## beta-trisilicon tetranitride, C-H pair (C$_\text{Si}$–H$_\text{i}$), charge-state-specific ground-state geometry
HSE06 hybrid DFT results
remark: not checked against measurements
relaxation volume in charge state +1 with the Fermi level at the valence band maximum: -3.0 Å³
relaxation volume of the defect with charge +1, electron chemical potential at the CBM: -0.8 Å³
linear strain dependence of the formation energy under in-plane biaxial tension on (001), defect charge +1, Fermi level pinned at the valence band edge: -77 meV/%
dE_f/dε for uniaxial stress ∥ [100] (ε > 0 in tension, q = +1, E$_{F}$ = E$_{VBM}$, min. over orientations): -75 meV/%
maximum strain derivative of the defect formation energy over orientations, uniaxial tension along [100], charge state +1, Fermi level at the VBM: 78 meV/%

## the aqueous cleavage of the Si-N bond of Si(NH2)2F-NHSiH3 (a cluster model of silicon nitride) by H3PO4, 6 further explicit waters, etchant at 1 mol/L, associative path
PBE0-D3(BJ)/SMD//B3LYP-D4 results
remark: this method missed its lab check
relative free energy ΔG of the adduct INT3 at 25 °C with the separated reactants as reference: -51.8 kJ mol⁻¹
ΔG(TS4) vs. separated reactants (H transfer, 25 °C): -59.1 kJ mol⁻¹
Gibbs free energy of the fourth intermediate (adduct) relative to the separated reactants at 25 °C: -71.8 kJ mol⁻¹
Gibbs free energy of the fifth intermediate (adduct) relative to the separated reactants at 25 °C: -104.2 kJ mol⁻¹
free energy of the sixth transition state (Si-N bond breaking) relative to the isolated reactants at 25 °C: -71.5 kJ mol⁻¹
G(product complex) − G(separated reactants) at 25 °C: -95.8 kJ mol⁻¹

## the gas-phase dissociative ionization e⁻ + In(OMe)2 → In(OMe) + OCH3⁺ (rearranged) + 2 e⁻
B2GP-PLYP-D3(BJ)//ωB97X-D3(BJ) results
remark: not checked against measurements
0 K thermochemical threshold energy: 8.26 eV

## gaseous Ta(OH)4, name: tetrahydroxotantalum
ωB97X-D3(BJ) results
ZPE: 1.401 eV

## SiO2 on GaN(1-100), Ga atom (bonded to 4 N at 1.94 to 1.96 Å; 6.3 Å into the GaN from the interface) in a stack
r2SCAN ΔSCF on HSE06 geometries results
remark: atoms' shifts narrowly missed their lab check; one small model of the interface
gallium 2p binding energy minus its average over the interior of the GaN: 0.00 eV

## 180° wall between polar domains on the (21$\bar{3}$0) plane of wurtzite Al$_{0.750}$Y$_{0.250}$N, stepped IDB* (a kink each 2½ cells), propagating through movement of those kinks, one randomly drawn configuration (216 sites)
HSE06 on r2SCAN+rVV10 geometries results
remark: not checked against measurements; a lower form on the path isn't counted
domain-wall energy: 209 mJ/m²

## a-InGaZnO$_{4}$ cooled at a rate of 270 × 10¹² K/s, O atom (bonded to 1 In, 2 Ga and 1 Zn; 3.26 Å from the defect) at interstitial H (charge -1; as a hydroxyl; nearest metals Ga at 2.2 Å, Ga at 2.3 Å, Ga at 2.6 Å, Zn at 2.7 Å and Ga at 2.8 Å)
r2SCAN meta-GGA results
remark: such values missed their lab check; a learned potential made the glass; metals trap two of the electrons, and in HSE06 such forms are almost never as stable as charge +1; includes a lasting rearrangement of the glass
NQCC C_Q for ¹⁷O: -3.92 MHz
η (EFG): 0.83

## HCN adsorbate on the Ni/Si-terminated NiSi(111) facet
RPBE//rev-vdW-DF2 results
remark: the same calculation in rev-vdW-DF2 missed its lab check
adsorption energy ΔE$_{ads}$ (exothermic negative): -1.33 eV
formation energy w.r.t. CH$_{4}$(g) + NH$_{3}$(g) + H$_{2}$(g): 1.87 eV